Calculated properties

With HSE06, we obtain for substitutional Cd on the Ga site neighboring substitutional Cd on the Ga site in zinc-blende GaP (charge -1, spin 1/2, about C2v symmetry, nucleus: P with 4 Ga at 2.35 to 2.36 Å, 6.61 Å from the atom with the most spin, mean of 4 alike) (remark: the isotropic part lacks core polarization) a principal ³¹P hyperfine value (smallest in size) of 1.65 MHz, a principal ³¹P hyperfine value (middle in size) of 1.71 MHz and a principal ³¹P hyperfine value (largest in size) of 17.5 MHz.